DFT results

Formula; Case; Theory; Remark; Result
the transition state of the gas-phase reaction Hf(MeCp)2(CH3)2 + Si(NH2)4 → Hf(MeCp)(CH3)2(NH2) + Si(NH2)3(cyclo[C(CH3)CHCHCHCH]); "singlet path; second reactant: a molecular model of an amino group; surface modeled: silicon nitride"; ωB97X-D3(BJ); another of the model's groups binds in the highest saddle, which may lie too low; "distance between the Si and C atoms of the bond being made 2.55 angstrom; Mayer's bond order for the nascent silicon-carbon bond 0.36"
amorphous indium-zinc oxide (5:1 In:Zn); "Zn atom (bonded to 4 O; 3.24 Å from the defect) at interstitial H (charge -1; as a hydroxyl; nearest metals In at 2.4 Å, In at 2.7 Å, In at 2.8 Å, In at 2.8 Å and Zn at 3.2 Å)"; LAK on r2SCAN geometries; "such values missed their lab check; a learned potential made the glass; it may ionize in a larger cell; metals trap two of the electrons, and in HSE06 such forms are almost never as stable as charge +1; includes a lasting rearrangement of the glass"; ⁶⁷Zn quadrupole coupling constant (C_Q) -23.4 MHz